Calculated properties

La8Ir4Ag [C2/m] by r2SCAN meta-GGA → average La Bader charge 1.21 e, average Ir Bader charge -2.12 e, average Ag Bader charge -1.22 e
Mg2BN2Br [C2/c] by r2SCAN meta-GGA → average Mg Bader charge 1.72 e, average B Bader charge 2.21 e, average N Bader charge -2.38 e, average Br Bader charge -0.89 e
Pd5Bi3 [Cmcm] by r2SCAN meta-GGA → average Pd Bader charge -0.30 e, average Bi Bader charge 0.51 e
MnRh4 [I4/m] by r2SCAN meta-GGA → average Mn Bader charge 0.88 e, average Rh Bader charge -0.22 e
C28H18Br4CuF2N2O2 [C2] by r²SCAN+rVV10 → average F Bader charge -0.70 e
CrTaO4 [P2_1/c] by r²SCAN+U → average Cr Bader charge 1.92 e, average Ta Bader charge 3.06 e, average O Bader charge -1.25 e
Chevrel-phase NdMo6S8 by r2SCAN meta-GGA → average Nd Bader charge 2.01 e, average Mo Bader charge 0.99 e, average S Bader charge -0.99 e
MnSiO3 [Pbcn] by r²SCAN+U → average Mn Bader charge 1.57 e, average Si Bader charge 3.33 e, average O Bader charge -1.63 e
Ba2PtRhN2 [Pmmm] by r2SCAN meta-GGA → average Ba Bader charge 1.36 e, average Pt Bader charge -0.10 e, average Rh Bader charge -0.15 e, average N Bader charge -1.23 e
Li8Ce7Ge10 [Cmmm] by r2SCAN meta-GGA → average Li Bader charge 0.84 e, average Ce Bader charge 1.39 e, average Ge Bader charge -1.64 e
CuMgSnS4 [Imma] by r2SCAN meta-GGA → average Cu Bader charge 0.70 e, average Mg Bader charge 1.69 e, average Sn Bader charge 1.66 e, average S Bader charge -1.01 e
Ba2GaSbS5 [Cmc2_1] by r²SCAN+rVV10 → average Ba Bader charge 1.49 e, average Ga Bader charge 1.26 e, average Sb Bader charge 1.29 e, average S Bader charge -1.11 e